Computed values

r²SCAN+rVV10 gives SeTe<sub>3</sub>Th<sub>2</sub> (P2<sub>1</sub>/m, monoclinic) a shear modulus G of 32 GPa and a modulus of elasticity of 85 GPa. G0W0 with spin-orbit coupling gives Cl<sub>6</sub>Mg<sub>3</sub>S<sub>4</sub>Se<sub>4</sub>W<sub>4</sub> (P-3, trigonal) a calculated E<sub>g</sub> of 1.7 eV. r2SCAN meta-GGA predicts that the (0001) surface plane of BeCu<sub>6</sub>Er<sub>6</sub>Si<sub>5</sub> (P31m, trigonal) has a surface formation energy of 1.7 J/m². r2SCAN meta-GGA gives the (31-2) surface plane of Hf<sub>2</sub>N<sub>5</sub>Sc<sub>2</sub>Sr (C2/m, monoclinic) a surface formation energy of 1.1 J/m². r2SCAN meta-GGA gives Han purple (BaCuSi<sub>2</sub>O<sub>6</sub>) (I4/mmm, tetragonal) a shear modulus G of 32 GPa and a modulus of elasticity of 84 GPa. r²SCANh predicts that Al<sub>4</sub>C<sub>4</sub>Hf (P-3m1, trigonal) has an enthalpy of formation of -0.4 eV/atom. r2SCAN meta-GGA gives Ni2TiSn (P4/mmm) a ρ<sub>calc</sub> of 8.12 g cm⁻³, a decomposition energy ΔE<sub>d</sub> (compound minus competing phases) of 189 meV atom⁻¹, an atomisation energy per atom of 4.61 eV/atom and an electronic density of states at the Fermi level N(E<sub>F</sub>) of 0.40 per eV per atom. When Ni2TiSn (AlCu2Mn type, Fm-3m) is measured, the density is 8.35 g/cm³ (powder, X-ray density). r²SCAN+rVV10, without spin-orbit coupling, at 300 K gives GeSiSe4 (I-4) an electron effective mass for density of states calculations of 0.63 m_e and a DOS effective mass m<sub>d</sub>* for holes of 1.76 m_e. r2SCAN meta-GGA predicts that Mg3Hf5O13 (R-3) has a shear modulus G of 86 GPa and a modulus of elasticity of 225 GPa. r²SCAN+rVV10 gives KLa<sub>3</sub>Te<sub>4</sub> (R-3m, rhombohedral) a ρ<sub>calc</sub> of 5.59 g cm⁻³, a decomposition energy ΔE<sub>d</sub> (compound minus competing phases) of 6 meV atom⁻¹, an atomisation energy per atom of 4.74 eV/atom and an electronic density of states at the Fermi level N(E<sub>F</sub>) of 0.46 per eV per atom. r2SCAN meta-GGA gives C<sub>4</sub>Mo<sub>3</sub>Ti (R3m, rhombohedral) a ρ<sub>calc</sub> of 7.73 g cm⁻³, a decomposition energy ΔE<sub>d</sub> (compound minus competing phases) of 50 meV atom⁻¹, an atomisation energy per atom of 6.86 eV/atom and an electronic density of states at the Fermi level N(E<sub>F</sub>) of 0.17 per eV per atom. r2SCAN meta-GGA predicts that Ba<sub>6</sub>In<sub>2</sub>O<sub>9</sub> (I4/m, tetragonal) has a cell volume per atom of 19 Å³/atom. r2SCAN meta-GGA gives AlGa<sub>3</sub>O<sub>6</sub> (R3, rhombohedral) a ρ<sub>calc</sub> of 5.90 g cm⁻³, a decomposition energy ΔE<sub>d</sub> (compound minus competing phases) of 19 meV atom⁻¹ and an atomisation energy per atom of 5.29 eV/atom. r²SCAN+rVV10 gives CsAg4Sb2 (R-3m) a surface energy weighted by Wulff facet area fractions of 0.58 J/m², a surface area fraction of the dominant form on the equilibrium crystal shape of 30 %, an equilibrium crystal shape (ECS) flatness of 1.36, a particle elongation (Gibbs–Wulff construction) of 1, an equilibrium crystal shape (ECS) sphericity Ψ of 0.93 and an E<sub>f</sub> of a 5 nm nanoparticle of -0.048 eV/atom. r²SCAN+rVV10 gives Cd<sub>3</sub>HgIn<sub>8</sub>Se<sub>16</sub> (P-4m2, tetragonal) a ρ<sub>calc</sub> of 6.11 g cm⁻³, a decomposition energy ΔE<sub>d</sub> (compound minus competing phases) of 4 meV atom⁻¹ and an atomisation energy per atom of 3.14 eV/atom. DFT (PBEsol) gives HfCu6Ga4Al2 (Immm) a cell volume per atom of 14 Å³/atom. HSE06 hybrid DFT predicts that hafnium germanate (I4<sub>1</sub>md, tetragonal) has a calculated E<sub>g</sub> of 3.8 eV. HSE06 hybrid DFT predicts that Mn<sub>6</sub>O<sub>8</sub>Sn (Fm-3m, cubic) has a calculated E<sub>g</sub> (direct) of 3.11 eV, a ρ<sub>calc</sub> of 5.42 g cm⁻³ and a decomposition energy ΔE<sub>d</sub> (compound minus competing phases) of 51 meV atom⁻¹. HSE06 hybrid DFT gives MnNbO<sub>5</sub> (P4/n, tetragonal) a calculated E<sub>g</sub> (direct) of 2.73 eV and a bandgap calculated with spin–orbit coupling (SOC) of 2.71 eV. r2SCAN meta-GGA predicts that In<sub>7</sub>Lu<sub>27</sub>N<sub>35</sub>Zr (P3, trigonal) has a ρ<sub>calc</sub> of 10.52 g cm⁻³, a decomposition energy ΔE<sub>d</sub> (compound minus competing phases) of 88 meV atom⁻¹, an atomisation energy per atom of 5.97 eV/atom and an electronic density of states at the Fermi level N(E<sub>F</sub>) of 0.11 per eV per atom. r2SCAN meta-GGA gives Ga<sub>2</sub>NV<sub>3</sub> (P4<sub>1</sub>32, cubic) a shear modulus G of 122 GPa and a modulus of elasticity of 309 GPa. r2SCAN meta-GGA gives Co<sub>2</sub>Mn<sub>2</sub>RhSb<sub>2</sub> (P-4m2, tetragonal) a ρ<sub>calc</sub> of 8.63 g cm⁻³, a decomposition energy ΔE<sub>d</sub> (compound minus competing phases) of 56 meV atom⁻¹, an atomisation energy per atom of 4.05 eV/atom and an electronic density of states at the Fermi level N(E<sub>F</sub>) of 0.28 per eV per atom. DD-r²SCANH with spin-orbit coupling predicts that zinc silicon nitride (Pca2<sub>1</sub>, orthorhombic) has a bandgap difference (lowest direct − fundamental, DD-r2SCANH) of 0.33 eV. r²SCAN+rVV10 predicts that the (10-1) surface plane of O<sub>11</sub>V<sub>2</sub>W<sub>2</sub> (P-1, triclinic) (remark: a learned potential puts a cut that couldn't be used 0.22 J/m² lower) has a χ (semilocal DFT) of 6.79 eV and an ionization potential (semilocal DFT) of 8.18 eV. the study of a defect in HSE06 (with r²SCAN+rVV10's lattice and size correction) gives Br on Te's site in AcAl3Te6 (P4/ncc) an ionisation energy of the Br donor (E<sub>CBM</sub> − E<sub>D</sub>) from HSE06 of 0.08 eV, an E<sub>A</sub> − E<sub>VBM</sub> of the defect (HSE06) of 2.00 eV and a HSE06 trap depth of the deepest defect level, relative to the nearest band edge of 0.08 eV. r2SCAN meta-GGA gives RbKCu2Te2 (Cm) a net magnetization of 0.0 μB/atom. r2SCAN meta-GGA gives the (10-12) surface plane of BLaPd<sub>4</sub> (P6/mmm, hexagonal) a surface formation energy of 1.4 J/m². HSE06 hybrid DFT predicts that indium oxide (R-3, rhombohedral) has a calculated E<sub>g</sub> (direct) of 2.62 eV, a bandgap calculated with spin–orbit coupling (SOC) of 2.58 eV, a ρ<sub>calc</sub> of 7.05 g cm⁻³ and a decomposition energy ΔE<sub>d</sub> (compound minus competing phases) of 42 meV atom⁻¹. In the lab, In2O3 (Ia-3) shows a band gap of 2.7 eV. In the lab, In2O3 (cubic bixbyite, Ia-3) shows a band gap of 2.9 eV (indirect). In the lab, In2O3 (cubic, Ia-3) shows a density of 7.12 g/cm³. r2SCAN meta-GGA gives MgN<sub>4</sub>Zr<sub>3</sub> (Pm-3m, cubic) (face: (4 1 0)) a surface energy weighted by Wulff facet area fractions of 1.51 J/m², a surface area fraction of the dominant form on the equilibrium crystal shape of 100 %, an equilibrium crystal shape (ECS) flatness of 1, a particle elongation (Gibbs–Wulff construction) of 1, an equilibrium crystal shape (ECS) sphericity Ψ of 0.81 and an E<sub>f</sub> of a 5 nm nanoparticle of -1.649 eV/atom. r2SCAN meta-GGA gives Hf<sub>2</sub>N<sub>8</sub>TeTi<sub>6</sub> (I4/mmm, tetragonal) an enthalpy of formation of -1.8 eV/atom. r2SCAN meta-GGA gives BaBiSbO6 (P312) an incompressibility of 86 GPa. r²SCAN+D4 predicts that α-germanium telluride has an exfoliation energy (E<sub>exf</sub>) of 21.7 meV/Å² and an E<sub>exf</sub> (no vdW term) of 11.1 meV/Å².